Within hybrid DFT (HSE06), In₃Ag₂ (100) in C2/m, #12 (13.5 Å thick film) is found to have a WF of 4.01 eV.

Pt₈Te (001) in I4/mmm, #139 (7.9 Å thick film) was studied in DFT (PBEsol), where its WF equals 5.44 eV.

A two-dimensional structure of OsO₂Cl₂ was studied in DFT (PBEsol), where its WF equals 6.93 eV.

Within HISS, Bi replacing vanadium (Bi_V) in a sheet of V₂TiSe₆ (1 out of 6) (remark: doubtful: this k-mesh is coarse for a metal) is found to have a WF of 5.83 eV.

The (100) surface of Rh4CoNi5 in C2/m (12.8 Å film) was studied in DFT (r2SCAN), where its WF equals 4.47 eV.

Within DFT (LDA), the (110) surface of CoB in I41/amd (5.2 Å film) is found to have a WF of 5.55 eV.

The (11-20) surface of NiAuAgIn2 in P3m1 (6.6 Å film) was studied in DFT (PBEsol), where its WF equals 4.52 eV.

InZnScY (110) in F-43m, #216 (5.0 Å thick film) was studied in hybrid DFT (HSE06), where its WF equals 3.51 eV.

CuBaSe₂ (100) in P4/nmm, #129 (9.1 Å thick film) was studied in DFT (PBEsol), where its WF equals 4.61 eV.

A (100)-oriented slab of SnAuBa (roughly 10 angstroms thick, using the ordered phase's crystallographic axes, outermost tin atoms replaced by lead) was studied in WC (remark: doubtful), where its WF equals 3.15 eV.

Within hybrid DFT (HSE06), CuRhScSi₂ (100) in I-4m2, #119 (3.8 Å thick film) is found to have a WF of 4.40 eV.

Within optB88-vdW, Cu₄NiPtCo₂ (11-20) in P3m1, #156 (3.8 Å thick film) is found to have a WF of 4.57 eV.

Within DFT (r2SCAN), Zn₆Ni₅Mn (001) in Immm, #71 (5.6 Å thick film) is found to have a WF of 4.50 eV.

BiSn₃Te₄ (10-10) in R-3m, #166 (6.6 Å thick film) was studied in hybrid DFT (HSE06), where its WF equals 4.03 eV.

Within r2SCAN+SOC, ZnNbTi₂ (100) in I4/mmm, #139 (7.9 Å thick film) is found to have a WF of 4.11 eV.

Within DFT (PBEsol), the (110) surface of BSi2P in I-42d (15.8 Å film) is found to have a WF of 4.80 eV.